Relaxed structures from a DFT study of the recoil ejection of Cl from the surface of initially bare TiN(111), ending in Ti, then modified (N replaced by 3 Cl: 1.1 per nm²)

They can include metastable forms, forms that only their symmetry keeps from distorting, and reference structures, such as a clean host or a free molecule. Many lattices were held, and may come from another functional. Learned potentials proposed many of the starting structures, and made any amorphous part.

A slab (3 Cl, 35 N, 12 O and 48 Ti atoms, net moment 7.2 μB), relaxed in r2SCAN with the first 48 atoms held:
98
Lattice="10.3475 0 0 -5.1737 8.9612 0 0 0 24.1" pbc="T T F"
O 1.725 0 2
O 6.898 0 2
O -0.862 1.494 2
O 4.311 1.494 2
O 1.725 2.987 2
O 6.898 2.987 2
O -0.862 4.481 2
O 4.311 4.481 2
O -3.449 5.974 2
O 1.725 5.974 2
O -0.862 7.468 2
O 4.312 7.468 2
Ti 3.449 0 2.95
Ti 8.623 0 2.95
Ti 0.862 1.494 2.95
Ti 6.036 1.494 2.95
Ti -1.725 2.987 2.95
Ti 3.449 2.987 2.95
Ti 0.862 4.481 2.95
Ti 6.036 4.481 2.95
Ti -1.725 5.974 2.95
Ti 3.449 5.974 2.95
Ti -4.311 7.468 2.95
Ti 0.862 7.468 2.95
N 0 0 4.17
N 5.174 0 4.17
N 2.587 1.494 4.17
N 7.761 1.494 4.17
N 0 2.987 4.17
N 5.174 2.987 4.17
N -2.587 4.481 4.17
N 2.587 4.481 4.17
N 0 5.974 4.17
N 5.174 5.974 4.17
N -2.587 7.468 4.17
N 2.587 7.468 4.17
Ti 1.725 0 5.389
Ti 6.898 0 5.389
Ti -0.862 1.494 5.389
Ti 4.311 1.494 5.389
Ti 1.725 2.987 5.389
Ti 6.898 2.987 5.389
Ti -0.862 4.481 5.389
Ti 4.311 4.481 5.389
Ti -3.449 5.974 5.389
Ti 1.725 5.974 5.389
Ti -0.862 7.468 5.389
Ti 4.312 7.468 5.389
N 3.442 0.003 6.639
N 8.621 0 6.63
N 0.867 1.495 6.636
N 6.039 1.494 6.632
N -1.72 2.993 6.628
N 3.448 2.986 6.639
N 0.863 4.48 6.634
N 6.036 4.48 6.632
N -1.726 5.978 6.636
N 3.449 5.97 6.632
N -4.311 7.467 6.635
N 0.863 7.475 6.64
Ti 5.119 0.006 7.806
Ti 7.789 1.536 7.8
Ti 2.612 7.421 7.807
Ti 10.335 0.004 7.884
Ti 2.581 1.499 7.895
Ti 0.009 2.979 7.886
Ti 5.177 2.968 7.887
Ti 2.582 4.472 7.887
Ti 7.756 4.485 7.883
Ti 0.01 5.991 7.883
Ti 5.174 5.966 7.881
Ti -2.593 7.468 7.886
N 4.322 1.487 9.111
N 9.466 1.494 9.087
N 1.73 2.986 9.136
N 6.903 2.99 9.087
N -0.857 4.483 9.084
N 4.321 4.495 9.097
N 1.715 5.985 9.098
N 6.893 5.977 9.097
N -0.854 7.454 9.092
N 4.3 7.467 9.08
N -3.45 8.953 9.12
Ti 0.844 1.469 10.243
Ti 6.047 1.555 10.24
Ti -1.71 3.006 10.207
Ti 3.492 2.998 10.241
Ti 0.851 4.501 10.227
Ti 6.041 4.484 10.246
Ti 3.435 5.98 10.209
Ti 5.986 7.46 10.228
Ti -1.714 8.957 10.235
Ti 8.697 0.009 10.254
Ti -1.733 5.96 10.26
Ti 0.806 7.411 10.324
Cl 6.986 0.084 11.987
Cl 2.552 1.573 12.042
Cl -1.007 7.382 12.102
